DFT results

| compound | symmetry | system | method | remark | result |
|---|---|---|---|---|---|
| OH-terminated amorphous TiO$_{2}$ (4.1 OH nm⁻²) | - | reaction [C6H6N]* + MoCl5 → Cl* + [C6H6N]MoCl4 at a full inhibitor layer of aniline (bound by aniline + OH* → C6H6N* + H2O; 2.7 per nm²), less one molecule per cell,, 1.46 nm² cell | optB88-vdW//r2SCAN+rVV10 | not checked against measurements; one patch of a glass that a learned potential made; the separated products may be too high | ΔE$_{r}$ for non-interacting reactants going to non-interacting products -0.77 eV |
| amorphous InGaZnO4 | - | O atom (bonded to 1 In, 1 Ga and 1 Zn; 2.67 Å from the defect) at an O vacancy (charge +2; the missing O was bonded to 1 Ga and 2 Zn; nearest metals Zn at 2.2 Å, Ga at 2.5 Å, Zn at 2.8 Å, Ga at 3.1 Å and Ga at 3.5 Å) | r²SCAN | not checked against measurements; a learned potential made the glass; without the cell's charged background, about 0.2 eV higher per unit of positive charge; with the core hole its sign may differ | initial-state O 1s core-level binding energy shift relative to the O average in the defect-free film -0.05 eV; O 1s binding energy shift without final-state effects, relative to the same atom in the absence of the defect 0.30 eV |
| gas-phase dissociation 1-C6H12 → CH2CHCH2CH2 + C2H5 | - | parent molecule: 1-hexene | CCSD(T)//ωB97X-D3(BJ) | not checked against measurements | dissociation energy at 0 K 3.75 eV |
| the reaction MoCp2* → Mo(Cp)* + (Cp)* on Mo(110) | - | - | harmonic transition-state theory on rev-vdW-DF2 | this method missed its lab check on barriers | log10 of the forward rate constant in s⁻¹ at 200 °C 8.1; log10 of the forward rate constant in s⁻¹ at 300 °C 9.0; log10 of the forward rate constant in s⁻¹ at 400 °C 9.7; 300 °C reverse rate constant per site at unit coverages, log10(k/s⁻¹) 8.1 |
| gas-phase reaction Hdmap → CH3NCH2CH(CH3)OH + CH3 | - | Hdmap: 1-dimethylamino-2-propanol | r2SCAN+rVV10//PBE0-D3(BJ) | not checked against measurements | molar reaction enthalpy at 298 K 288.6 kJ/mol |
| Si substituting for Ni at the coincidence interface of Pnma NiSi(010) with two sheets of graphene | - | one antisite atom per 1.13 nm², matched at 4:21 surface cells, rotated by 12.6°, graphene strained by 2.4% and 1% | RPBE+D4 | not checked against measurements; an idealized interface, with no sites tried inside the graphene | lowest segregation energy, referenced to a substitutional site in bulk NiSi (negative values favour segregation) -2.11 eV |
| an antiparallel bilayer of PtS2 in AbC CbA stacking | - | at +2% biaxial strain, sites lettered from the bottom, anions in capitals | optB86b-vdW | not checked against measurements; sensitive to the choice of valence shells | E − E(AbC AcB) 120.84 meV per unit cell; perpendicular distance between facing atomic planes of neighbouring layers 3.639 Å |
| beta-N$_{4}$Si$_{3}$ | - | $\mathrm{Ta_{i}}$ center, charge +3, spin 1, about S6 symmetry, nucleus: Si with 4 N at 1.69 to 1.78 Å, 2.86 Å from the atom with the most spin, mean of 6 alike | PBEsol on HSE06 geometries | - | spin-up minus spin-down electron count in the atom's Voronoi cell 0.021 electrons |
| the gas-phase dissociative ionization e⁻ + Ru(CO)4(PMe3) → Ru(CO)4 + PMe3⁺ + 2 e⁻ | - | - | PBE0-D3(BJ)//ωB97X-D3(BJ) | not checked against measurements | thermochemical threshold E$_{th}$(0 K) 9.60 eV |
| the reaction CH3NC* → CH2NC* + H* on Al/Rh-terminated RhAl(110) | - | - | RPBE//rev-vdW-DF2 | the barrier may be too low, as DFT didn't follow the whole path | intrinsic activation energy of the surface step, from the adsorbed reactant 1.67 eV |
| polar o-phase (Pca21) ZrO$_{2}$ (101) film with 8 layers of metal ions and vacuum on both sides | - | polar axis c, with 2 H2O taken up on each face and 1 × (H⁺ taken off on the positive face and H⁺ added on the negative face) per 37 Å² cell | one-shot HSE06 on r2SCAN+rVV10 orbitals and geometries | not checked against measurements; sensitive to the arrangement of H; the k-mesh can miss a band edge | electron affinity E$_{vac}$ − E$_{C}$ (bulk E$_{C}$, surface with positive bound polarization charge) 1.83 eV; electron affinity χ of the negatively poled surface, referenced to the bulk conduction band minimum 0.81 eV |
| gaseous OsI4 | - | name: osmium tetraiodide | ωB97X-D3(BJ) | - | ZPE 0.074 eV; lowest harmonic wavenumber ν̃_min 42 cm-1; ω$_{max}$ (harmonic) 256 cm-1 |
| aqueous conversion of [FeF2(H2O)4] (octahedral, quintet) to [FeF2(H2O)2] (tetrahedral, quintet) | - | balanced by liquid water | ωB97M-V/SMD//B3LYP-D4 with no outer waters | not checked against measurements | standard free energy change ΔG° at 25 °C 11.5 kJ/mol |
| LaCl3(10-10) | - | reaction La* + 3 Cl* + 2 pyridine(g) → La vacancy + LaCl3(py)2(g) (py = pyridine) at a top La atom (originally bonded to 8 Cl), 1.96 nm² cell | HSE06-D3(BJ)//r2SCAN+rVV10 | not checked against measurements | overall reaction energy per removed atom 2.59 eV |
| Ruddlesden-Popper phase Sr$_{2}$TiO$_{4}$ with 1 Ba substituted for Sr in a cell of 4 formula units | - | stress-free, space group P4mm, the ideal Ruddlesden-Popper cell's axes a ≤ b | PBEsol | the same calculation in r2SCAN+rVV10 missed its lab check; the cell is polar, so this may be a frozen ferroelectric's response | soft TO mode frequency for E ∥ a 99 cm-1; soft TO mode frequency for E ∥ b 99 cm-1; frequency of the soft mode polarized along c 207 cm-1; a-axis soft-mode contribution normalized to the a-axis ionic dielectric constant 0.27; b-axis soft-mode contribution normalized to the b-axis ionic dielectric constant 0.27; fraction of the c-axis ionic permittivity due to the soft mode 0.33 |
| AlIr | Pm$\bar{3}$m, cubic | oxygen displaced off-center from the iridium lattice site | RPBE + defect scattering theory | not checked against measurements; spin-orbit coupling would change it | specific residual resistivity (dilute limit) 20.6 μΩ cm per at.% |
| amorphous In-Ga-Zn oxide (In:Ga:Zn = 2:1:3) | - | In atom (neighbours O at 2.05, 2.12, 2.13, 2.17 and 2.22 Å; nearest metal Zn at 2.92 Å; 2.35 Å from the defect) at an O vacancy (charge +2; the missing O was bonded to 2 In and 1 Zn; nearest metals Zn at 2.1 Å, In at 2.2 Å, In at 2.3 Å, In at 3.3 Å and Zn at 3.5 Å) | LAK ΔSCF on r2SCAN geometries | not checked against measurements; a learned potential made the glass; without the cell's charged background, about 0.2 eV higher per unit of positive charge | core-electron binding energy shift ΔCEBE of In 3d from the In mean in the defect-free film -0.13 eV |
| reaction SiCl* → Cl* + Si* on Si-terminated TiSi(210) (axes b < c < a) | - | - | optB88-vdW//rev-vdW-DF2 | the same calculation in rev-vdW-DF2 missed its lab check | intrinsic activation energy of the surface step, from the adsorbed reactant 0.14 eV |
| α-quartz O$_{2}$Si | P3$_{2}$21, trigonal | $\mathrm{Sn_{Si}}$–$\mathrm{C_{O}}$ pair, charge +1, spin 1/2, about C1 symmetry, nucleus: O with 1 Si at 1.61 Å and 1 Sn at 1.97 Å, 2.83 Å from the atom with the most spin | HSE06 | this charge is never the stable one | principal component of A(¹⁷O) with the smallest absolute value -9.50 MHz; ¹⁷O principal hyperfine coupling constant (middle by magnitude) -9.68 MHz; principal component of A(¹⁷O) with the largest absolute value -11.3 MHz; core-polarisation term of the isotropic ¹⁷O HFCC -0.03 MHz |
| gas-phase dissociative ionization e⁻ + In(OEt) → In + OEt⁺ (rearranged) + 2 e⁻ | - | - | B2GP-PLYP-D3(BJ)//ωB97X-D3(BJ) | not checked against measurements | thermochemical threshold E$_{th}$(0 K) 9.77 eV |
| Er-doped tetragonal (P42/nmc) HfO$_{2}$ with Er on 18.8% of cation sites and compensating vacancies on 4.69% of O sites | - | stress-free, one quasi-random Hf26Er6O61 cell | r2SCAN+rVV10 | this method missed its lab check; the tetragonal cell is distorted, and is tetragonal only on average; the cell is held, and may deform if free; nearer to cubic than to tetragonal | average clamped static dielectric constant 37.0; lowest principal clamped static permittivity ε^S 24.8; intermediate principal static dielectric constant (strain-clamped) 27.2; largest principal low-frequency dielectric constant, clamped (fixed strain) 59.0 |
| gaseous IrBr(CO) | - | name: bromo(carbonyl)iridium | ωB97M-V//ωB97X-D3(BJ) | - | cation relaxation energy (E$_{relaxed}$ − E$_{neutral}$ geometry) -0.66 eV; E(anion, optimized) − E(anion, neutral geometry) -0.13 eV |
| Si at the Σ7 (321)[-111] symmetric tilt grain boundary in fcc Ir | - | substituting for Ir 2.5 Å from the boundary plane, one solute atom per 0.83 nm² | r²SCAN | this method missed its lab check | E$_{seg}$ vs. substitutional solute in bulk Ir (E$_{seg}$ < 0: segregation favored) -0.18 eV |
| otherwise H-terminated Si(001)-2×1 | - | band of the Ge-Si stretch of SiH3 bonded to Ge (mixed with the motion of the slab's own bonds; one mode per cell) at the reacting site after the step Si2H6(g) → SiH3* + SiH3* (at neighbouring atoms of two dimers in one row (bare Si and bare Ge)), 2.4 nm² cell | r2SCAN+rVV10 | the product may have lower forms | mean bond distance of the stretching bonds 2.373 Å; bond-parallel Cartesian force constant k$_{∥}$ between the two bonded atoms 8.5 eV/Å² |
| reaction between surface-bound Si$_{2}$H$_{6}$ and one fluorine adatom that leaves SiH$_{3}$SiH$_{2}$ and HF adsorbed on the Si-terminated (10$\bar{1}$1) face of hexagonal MoSi$_{2}$ | - | - | r2SCAN+rVV10//rev-vdW-DF2 | not checked against measurements; a bond is so stretched that an adsorbate may be little more than its pieces | reaction energy with each species adsorbed separately 0.21 eV |
| Si$_{2}$Ti | Cmcm, orthorhombic | $\mathrm{N_{i}}$ center | r²SCAN | another form has nearly the same energy | relaxation volume in a 216-site supercell 9.0 Å³; minimum interatomic distance between the defect atom and Si 1.75 Å; Bader charge of the N defect atom -2.30 e |
| AlSc | Pm$\bar{3}$m, cubic | chlorine displaced off-center from the aluminum lattice site | r2SCAN + defect scattering theory | not checked against measurements | specific residual resistivity (dilute limit) 22.3 μΩ cm per at.% |
| H_i defect in amorphous Ga-Zn oxide, cation ratio Ga:Zn = 1:1 | - | charge +1, as a hydroxyl whose O is bonded to Ga at 1.88 Å, Zn at 2.00 Å, with the next O 2.74 Å from H | r²SCAN | a learned potential made the glass; this method's wavenumbers just missed their lab check | harmonic O–H stretch wavenumber 3759 cm-1; R_O-H 0.966 Å; Q$_{B}$(H) 0.58 e |
| decomposition of adsorbed SiI$_{2}$N(C(CH$_{3}$)(NCH(CH$_{3}$)$_{2}$))(CH(CH$_{3}$)$_{2}$) to adsorbed N,N'-diisopropylacetamidinate and adsorbed SiI$_{2}$ on the Ni termination of δ-Ni$_{2}$Si(100) (indexed with b < a < c) | - | iPr-amd: N,N'-diisopropylacetamidinate | harmonic transition-state theory on optB88-vdW//rev-vdW-DF2 | the same calculation in rev-vdW-DF2 missed its lab check on barriers | log10 of the forward rate constant in s⁻¹ at 200 °C 7.5; log10 of the forward rate constant in s⁻¹ at 300 °C 8.4; log10 of the forward rate constant in s⁻¹ at 400 °C 9.0 |
| adsorbate-free CoSi$_{2}$(111) cut to expose an intact Si-Co-Si sandwich layer | - | surface Si atom (bonded to 3 Co and 3 Si, and to Cl of the adsorbate; 0.2 Å below the adsorbate-free surface's top heavy atom) beside reacted ClF3 (split into Cl (on Si) and 3 × F (on Si)), coverage 0.91 per nm² | PBEsol ΔSCF on r2SCAN+rVV10 geometries | its lab check passed, but had no case like this; other products may be lower | silicon 2p3/2 electron binding energy below the Fermi level after calibration against a single experimental peak 100.20 eV; Si 2p3/2 binding energy shift relative to the substrate peak 0.62 eV |
| gaseous NiBr2 | - | - | ωB97M-V//PBE0-D3(BJ) | - | spin multiplicity of the lowest-energy spin state 3 |
| (3NH$_{2}$ + NH$_{3}$)/AlN(0001) with one adsorbate on each top-layer Al | - | - | PBEsol ΔSCF on r2SCAN+rVV10 geometries | its lab check passed, but had no case like this; the slab has an unscreened polarization field; its calibration, in a metal, may not carry over | BE(Al 2p3/2) relative to E$_{vac}$ for interior atoms ~6 Å beneath the surface (single-line experimental calibration) 77.28 eV |